W$_{22}$N$_{23}$ (tungsten nitride) [Cmmm] | DFT-r2SCAN | mean atomic volume: 11.5 Å³ per atom